Simulation summary

crystal & case & method & remark & activation barrier from the adsorbed state [eV] & transition-state energy referenced to the reactants at infinite separation [eV] \\
\hline
amorphous SiO₂ with 4.1 Si-CH₃ groups/nm² & reaction MoOCl4 → MoOCl4* (with its Mo=O added across a bond of the surface's Si, which opens), slab cell with a surface area of 1.45 nm² & r2SCAN+rVV10 & this method missed its lab check on barriers; an unconfirmed saddle; may include the release of crowding strain; one patch of a glass that a learned potential made; the slab may have a lower form & 1.29 & 0.70 \\